| compound | symmetry | functional | bulk modulus B_0 [GPa] |
|---|---|---|---|
| Ni2Os | Immm | r²SCAN | 289 |
| rhombohedral Mg3RuO6 | R3, No. 146 | r²SCAN | 157 |
| monoclinic RuPS | P21/c, No. 14 | r²SCAN | 185 |
| rhombohedral ScNiCu2 | R-3m, No. 166 | r²SCAN | 140 |
| cubic LiMgRhGa | F-43m, No. 216 | r²SCAN | 99 |
| cubic RuO4 | P-43n, No. 218 | r²SCAN | 10 |
| Y6In2O | Fm-3m | r²SCAN | 65 |
| cubic MnV2O4 | Fd-3m, No. 227 | r²SCAN | 177 |
| orthorhombic LuPt2Ge | Pnma, No. 62 | r²SCAN | 155 |
| Sc8In7RhF48 | R-3 | r²SCAN | 14 |
| orthorhombic Dy2FeAsO7 | Imma, No. 74 | r2SCAN+U | 203 |
| tetragonal SrV4O9 | P4/n, No. 85 | r2SCAN+U | 55 |
| Mo11FeSi24 | C2 | r²SCAN | 214 |
| hexagonal Zr5BBi3 | P63/mcm, No. 193 | r²SCAN | 108 |
| monoclinic Sc5Ge2 | C2/c, No. 15 | r²SCAN | 75 |
| B20 RuGe | P213, No. 198 | r²SCAN | 187 |